OH-terminated amorphous SiO2 (4.1 OH nm⁻²), reaction C4H7O2* + H2 → nPrCOOH + H* at a full inhibitor layer of butanoic acid (bound by nPrCOOH + OH* → C4H7O2* + H2O; 3.4 per nm²), supercell area 1.45 nm², p_gas = 10 Pa
functional: transition-state theory on optB88-vdW//r²SCAN+rVV10
remark: r2SCAN+rVV10 missed its lab check on layers' densities and losses; one patch of a glass that a learned potential made; the slab has a lower form
Arrhenius activation energy of desorption of the gaseous product (250 °C): 0.98 eV
log10 of the rate constant of desorption of the gaseous product in s⁻¹ (250 °C): 8.2

OH-terminated amorphous HfO2 (6.7 OH nm⁻²), reaction C5H9O2* + H2O → tBuCOOH + OH* at a full inhibitor layer of pivalic acid (bound by tBuCOOH + OH* → C5H9O2* + H2O; 3.3 per nm²), supercell area 1.19 nm², p_gas = 10 Pa
functional: transition-state theory on r²SCAN+rVV10
remark: this method missed its lab check on layers' densities and losses; one patch of a glass that a learned potential made
Arrhenius activation energy of desorption of the gaseous product (250 °C): 0.95 eV
log10 of the prefactor of desorption of the gaseous product in s⁻¹ (250 °C): 18.9
log10 of the rate constant of desorption of the gaseous product in s⁻¹ (250 °C): 9.7